At the r2SCAN ΔSCF on HSE06 geometries level, an Al atom (bonded to 4 O at 1.75 to 1.91 Å and 1 F at 1.87 Å; bonded to the added F; 2.2 Å into the amorphous Al2O3 from the interface) at an O vacancy with added F (charge +1; 1.8 Å into the amorphous Al2O3 from the interface) in a stack of a-Al2O3 on a-In3GaZn2O8 (remark: atoms' shifts narrowly missed their lab check; one small model of the interface; includes a wider rearrangement of the stack; the frozen core made Al's shifts 12% off in test molecules) shows an aluminum 2p binding energy minus its average over the interior of the amorphous Al2O3 lacking the defect of 0.44 eV.